DFT results

| Compound | Case | Theory | Result |
|---|---|---|---|
| gaseous BMe3(NHMe2) | name: (dimethylamine)trimethylboron | ωB97M-V without VV10//ωB97X-D3(BJ) | dipole moment μ 4.60 D |
| gaseous RuH(chd)Br(CO)2 | chd: 1,3-cyclohexadiene | ωB97X-D3(BJ) | μ 5.53 D |
| gaseous Mo(C12H10N3)2(NtBu)2 (C12H10N3 has SMILES c1ccc(N=N[N-]c2ccccc2)cc1) | from the crystalline phase in P21/c with Z<sub>prim</sub> = 4 | rev-vdW-DF2 | μ 1.70 D; average length of the Mo–N bonds 2.072 angstrom |
| gaseous TaH2(SiH3)Cp2 | - | ωB97X-D3(BJ) | μ 5.20 D |
| gaseous IrH(MeCp)(SH) | - | ωB97X-D3(BJ) | μ 4.03 D |
| gaseous Cu(hfac)2(C5H6N2) (C5H6N2 has SMILES Cc1ccncn1) | from the crystalline phase in I41/a with Z<sub>prim</sub> = 8 | rev-vdW-DF2 | μ 7.66 D; average length of the Cu–O bonds 2.017 angstrom; average length of the Cu–N bonds 1.998 angstrom |
| gaseous Nb(CH3O)4F | - | ωB97X-D3(BJ) | μ 0.44 D |
| gaseous Ir(CH3N(CH3)NH)(CO)2 | - | ωB97X-D3(BJ) | μ 4.91 D |